K2ZrO3 (Pnma, no. 62), (011) surface by r2SCAN -> ionisation energy 3.7 eV
YIrGa3 (Pnma) by r2SCAN -> formation energy -0.7 eV atom⁻¹
AgHg2BS4 (I-4, no. 82), (211) surface by r²SCAN+rVV10 -> specific surface energy 0.4 J m⁻²
HgZnSn2As4 (I-4, no. 82) by r²SCAN+rVV10 -> formation energy -0.1 eV atom⁻¹
full-Heusler Co2FeAl, (110) surface, slab: large by RPBE -> Ead of H using RPBE -0.66 eV, ΔE_CH3* (RPBE) 0.50 eV, difference in adsorption energy (H minus CH3) calculated with the RPBE functional -1.16 eV
Pd3Bi (Pmma, no. 51), point defect H_{i} by r2SCAN -> interstitial hydrogen binding energy -0.16 eV, ΔV_rel(H_i) 4.9 Å³, total magnetic moment of the cell with one extra H atom relative to the pristine cell 0.00 Bohr magnetons
BaCu2GeS4 (P3121, no. 152), (10-12) surface by HSE06, as a correction to r²SCAN+rVV10 -> ionization energy I from DFT-HSE06 5.50 eV, EA (HSE06, most stable surface) 3.08 eV
LaY7Ni4F32 (Cm) by r²SCAN+U -> density ρ 4.61 g/cm^3, E_hull (compound itself excluded from the hull) 54 meV atom⁻¹
Ca7Ti8SnO24 (I-4m2) by the Bethe-Salpeter equation (on r²SCAN's bands) -> Eb^BSE (lowest singlet exciton) 0.344 eV, singlet–triplet energy gap ΔEST 24.3 meV
Ce3GeO8 (I-42m, no. 121), (102) surface by r2SCAN -> ionisation energy 6.3 eV
Ti2SnO6 (P-31m, no. 162) by r²SCAN+U+rVV10 -> formation energy -2.8 eV atom⁻¹
LiGe2N3 (Cmc21), (110) surface by RPBE (remark: on (110), C next to Ge, H to N) -> RPBE dissociative adsorption energy of CH4 (adjacent fragments) -1.22 eV